{"compound": "α-cristobalite SiO2(101) terminated by 4.9 non-geminal single silanol groups per nm²", "system": "reaction O-SiHCl2* + H2O + H2O → O-SiHCl(OH)* + HCl + H2O (co-reactant's ligand exchange; following O-H* + SiHCl3 → O-SiHCl2* + HCl; the grafted Si is bonded to one O of the surface), surface supercell of 1.63 nm²", "method": "transition-state theory on r²SCAN+rVV10", "remark": "this method missed its lab check on barriers; a higher saddle may lie on the way; the products lie above the transition state", "log k (base 10, s⁻¹) referenced to the adsorbed state, T = 100 °C": 4.6, "log k (base 10, s⁻¹) referenced to the adsorbed state, T = 200 °C": 6.2, "log k (base 10, s⁻¹) referenced to the adsorbed state, T = 300 °C": 7.1, "log k (base 10, s⁻¹) referenced to the adsorbed state, T = 400 °C": 7.8}